PBEsol predicts that TiVSnC in P6_3mc has an elastic shear modulus of 93 GPa and a Young's modulus (Y) of 232 GPa. HSE06 gives Sr4BiAsO in I4mm a calculated minimum direct band gap of 1.71 eV. AMSET without the carriers' screening of phonons (r²SCAN's bands fitted to HSE06's, with spin-orbit coupling) predicts that Cu2ZnSiSe3S in P1 (temperature: 900, bands: hse06, carriers: holes, doping: 19) has an AMSET hole drift mobility at T = 900 K of 11 cm² V⁻¹ s⁻¹, a hole mobility μ_h at 900 K along the second-highest-mobility axis (AMSET) of 9 cm² V⁻¹ s⁻¹, a POP share of the total hole scattering rate at 900 K (pure crystal) of 94 %, a polar optical phonon scattering rate of holes in the pure crystal at 900 K of 152.3 per ps, a μ_h (p = 10¹⁹ cm⁻³, 900 K, AMSET) of 9 cm² V⁻¹ s⁻¹ and an electrical conductivity σ computed with AMSET for 10¹⁹ cm⁻³ hole doping at 900 K of 14 S/cm. Meep, on r²SCAN predicts that Fe9ZnGe2 in P4/mmm has an extinction ratio of the wire grid at 365 nm of 24.8 dB and a WGP transmission T (λ = 365 nm) of 66 %. r²SCAN gives Sc5SiSe5 in Cm a volume per atom of 22.1 A^3/atom. HSE06 with spin-orbit coupling predicts that SnH4 in C2/c has a spin splitting at the bottom of the conduction band with the HSE06 hybrid functional of 0.000 meV, a HSE06 band gap including spin-orbit coupling of 5.94 eV, a VBM spin splitting (HSE06) of 0.000 meV, a HSE06 k-linear spin-splitting coefficient at the VBM of 0.00 eV Å, a linear-in-k spin-splitting parameter of the conduction band edge from HSE06 of 0.00 eV Å and a HSE06+SOC band gap indirectness (E_dir − E_g) of 0.45 eV. HSE06, of the electrons alone, at long wavelengths predicts that Hf3SnO8 in P2 has a birefringence Δn of 0.062 and a refractive index of 2.018. r²SCAN predicts that Pt7Ag4 in C2/m has a formation energy from the elements of -0.03 eV/atom. PBEsol predicts that Ba2Rh2Sn in Immm has a resistivity of a square wire of width 8 nm at 300 K of 74.0 μΩ·cm. r²SCAN gives Sc5As4S in Immm an elastic shear modulus of 65 GPa and a Young's modulus (Y) of 159 GPa. r²SCAN gives Ce4Ge5Si2 in P2/m a volume per atom of 22.5 A^3/atom. r²SCAN predicts that the (10-11) surface of CaIn10O16 in R3m (remark: may be polar) has a specific surface energy of 1.09 J/m². r²SCAN gives Nb5Se4 in I4/m a v_F (rms) of 3.46 10⁵ m/s, an a-axis plasma frequency of 2.65 eV, a ħω_p,b of 2.65 eV and a plasma frequency for light polarized along c of 3.62 eV. Experiment gives CaTiO3 (Pnma) a refractive index of 2.35 (at 589 nm). Experiment gives CaTiO3 (perovskite, Pnma) a size of the birefringence of 0.017 (at 589 nm). r²SCAN with independent particles and HSE06's gap, at long wavelengths gives tetragonal CaTiO3 in I4/mcm (gap: HSE06, wavelength: 589, thickness: 500) an independent-particle refractive index in the long-wavelength limit of 2.23 and an independent-particle birefringence Δn in the long-wavelength limit of 0.005. r²SCAN+rVV10 predicts that the (001) facet of AlCl3 in C2/m has an ionisation energy of 8.52 eV. r²SCAN+U with independent particles and r²SCAN+U's gap predicts that PtCrSbO6 in P4_2nm has a variation of the optical absorption onset with polarisation of 0.20 eV, a high-frequency dielectric constant ε_∞ in the independent-particle approximation of 6.06, an optical absorption coefficient α at 589 nm of 1.07 per μm and a maximum theoretical power conversion efficiency (PCE) of a solar absorber layer 50 nm thick of 4.7 %.